{"compound": "La3Pt6Ga2", "space_group": "Im-3m", "method": "DFT-r2SCAN", "total magnetic moment per atom [μB/atom]": 0.08}
{"compound": "C7H6Br2N4Zn", "space_group": "P2_1/c", "method": "r2SCAN+rVV10 shifted to the HSE06 gap", "long-wavelength index of refraction": 1.79, "electronic dielectric constant": 3.19, "RI at 589 nm": 1.83, "zero-frequency electronic birefringence Δn(0)": 0.158, "589 nm birefringence": 0.175, "Abbe number (ν_d)": 27}
{"compound": "Ba2Sr2BiSbO", "space_group": "I4mm", "method": "r2SCAN+rVV10", "Ba 5p orbital occupancy per atom": 6.0, "centre of gravity of the occupied Ba 5p states with respect to the top of the valence band [eV]": -13.50, "Bi 6s orbital occupancy per atom": 1.8, "centre of gravity of the occupied Bi 6s states with respect to the top of the valence band [eV]": -9.61, "Bi 6p orbital occupancy per atom": 4.9, "centre of gravity of the occupied Bi 6p states with respect to the top of the valence band [eV]": -1.08}
{"compound": "Ca3Ni2In5", "space_group": "P4/mbm", "method": "DFT-r2SCAN", "interband part of Im ε(ω) at a photon energy of 0.5 eV": 51, "interband part of Im ε(ω) at a photon energy of 0.75 eV": 57, "interband part of Im ε(ω) at a photon energy of 1 eV": 37, "interband part of Im ε(ω) at a photon energy of 1.25 eV": 34, "interband part of Im ε(ω) at a photon energy of 1.5 eV": 24, "interband part of Im ε(ω) at a photon energy of 2 eV": 18}
{"compound": "AgInF5", "space_group": "Immm", "method": "DFT-r2SCAN", "Néel transition temperature [K]": 15, "T_ord (mean field) [K]": 64, "Curie-Weiss temperature θ_CW [K]": -108}
{"compound": "ordered Ga1.75Al0.25O3", "space_group": "P-1", "method": "DFT-HSE06", "calculated E_gap with SO coupling [eV]": 4.38}
{"compound": "FrCo2F6", "space_group": "Imma", "method": "r2SCAN+U", "EFG tensor eigenvalue V_zz for Fr [×10²¹ V/m²]": -2.80, "asymmetry parameter of the electric field gradient at Fr": 0.57}
{"compound": "Au3Ga2Bi2", "space_group": "C2/m", "method": "DFT-r2SCAN", "Au 5d orbital occupancy per atom": 9.6, "gold 5d band centre (filled states only, Fermi level at zero) [eV]": -5.16, "Ga 4s orbital occupancy per atom": 1.4, "gallium 4s band centre (filled states only, Fermi level at zero) [eV]": -6.45, "Ga 4p orbital occupancy per atom": 2.1, "gallium 4p band centre (filled states only, Fermi level at zero) [eV]": -3.94}
{"compound": "MgNi3(P2O7)2", "space_group": "P2_1/c", "method": "r2SCAN+U shifted to the HSE06 gap", "refractive index n along [010] at λ = 589 nm": 1.73, "n(589 nm) nearly ⊥ bc": 1.73, "n(589 nm) at 6° from c": 1.74}
{"compound": "La2CuSn3", "space_group": "Fmmm", "method": "DFT-r2SCAN", "mean atoms-in-molecules (AIM) basin volume for La [Å^3]": 25.2, "mean atoms-in-molecules (AIM) basin volume for Cu [Å^3]": 19.9, "mean atoms-in-molecules (AIM) basin volume for Sn [Å^3]": 31.4}
{"compound": "Rb4MgF6", "space_group": "R-3c", "method": "DFT-r2SCAN", "rigidity modulus [GPa]": 17.2, "Young's modulus (Y) [GPa]": 43.5, "Poisson's ratio ν": 0.27, "density [g/cm^3]": 3.85, "bulk modulus (K) [GPa]": 30.8, "universal anisotropic index": 0.36}
{"compound": "Hf6MoIr5", "space_group": "Cmmm", "method": "DFT-r2SCAN", "interband part of Im ε(ω) at a photon energy of 0.5 eV": 51, "interband part of Im ε(ω) at a photon energy of 0.75 eV": 25, "interband part of Im ε(ω) at a photon energy of 1 eV": 20, "interband part of Im ε(ω) at a photon energy of 1.25 eV": 18, "interband part of Im ε(ω) at a photon energy of 1.5 eV": 16, "interband part of Im ε(ω) at a photon energy of 2 eV": 19}
{"compound": "Zr3Ru2Zn", "space_group": "P4/mmm", "method": "DFT-r2SCAN", "rigidity modulus [GPa]": 74.8, "Young's modulus (Y) [GPa]": 194, "Poisson's ratio ν": 0.30, "density [g/cm^3]": 8.48, "bulk modulus (K) [GPa]": 159, "universal anisotropic index": 0.11}
{"compound": "MnF5", "space_group": "P2_1", "method": "r2SCAN+U+rVV10", "opposite-spin valence band edge below the VBM [eV]": 0.55, "absolute difference between majority- and minority-spin CBM energies [eV]": 2.19}
{"compound": "CsNaCoI4", "space_group": "P2_1/m", "method": "r2SCAN+U+rVV10", "mean Bader effective charge Q_B of Cs [e]": 0.83, "mean Bader effective charge Q_B of Na [e]": 0.88, "mean Bader effective charge Q_B of Co [e]": 0.87, "mean Bader effective charge Q_B of I [e]": -0.65}
{"compound": "PdPt5Cu4", "space_group": "P4/mmm", "method": "DFT-r2SCAN", "unscreened Drude plasma energy [eV]": 6.48, "minimum unscreened ħω_p over polarizations [eV]": 5.53, "plasmonic quality factor −ε_1/ε_2 at 633 nm": 0.76, "solar absorptance α_s (opaque) [%]": 28, "fraction of daylight transmitted by a 10-nm-thick film [%]": 25, "hyperbolic bandwidth [eV]": 0.00}
{"compound": "Ca2Rh3IrP4", "space_group": "P-4m2", "method": "DFT-HSE06", "calculated energy gap [eV]": 0.00}
{"compound": "K2GeI2Cl2", "space_group": "I4/mmm", "method": "r2SCAN+rVV10", "energy spacing of the two uppermost valence bands [eV]": 1.41}
{"compound": "SrPtCuSb2", "space_group": "P4/nmm", "method": "DFT-r2SCAN", "Pt–Sb nearest-neighbor distance [Å]": 2.66, "Cu–Sb nearest-neighbor distance [Å]": 2.69, "Sr–Sb nearest-neighbor distance [Å]": 3.49}
{"compound": "YAu8", "space_group": "I4/mmm", "method": "DFT-r2SCAN", "atomic volume [Å3/atom]": 18.6}
{"compound": "Rh4Ga3Ge", "space_group": "P4/mmm", "method": "DFT-r2SCAN", "Ge 4s orbital occupancy per atom": 1.3, "germanium 4s band centre (filled states only, Fermi level at zero) [eV]": -10.07, "Ge 4p orbital occupancy per atom": 2.5, "germanium 4p band centre (filled states only, Fermi level at zero) [eV]": -5.19}
{"compound": "Cs2LiAsS4", "space_group": "Cmc2_1", "method": "r2SCAN+rVV10 shifted to the HSE06 gap", "long-wavelength index of refraction": 1.99, "electronic dielectric constant": 3.97, "RI at 589 nm": 2.07, "zero-frequency electronic birefringence Δn(0)": 0.054, "589 nm birefringence": 0.085, "Abbe number (ν_d)": 16}
{"compound": "orthorhombic Sm2TiO5", "method": "DFT-r2SCAN", "elastic tensor component C44 [GPa]": 89.0, "elastic tensor component C55 [GPa]": 58.1, "elastic tensor component C66 [GPa]": 71.9}
{"compound": "Zr2IrAl3", "space_group": "P6_3/mmc", "method": "DFT-r2SCAN", "atomic volume [Å3/atom]": 17.0}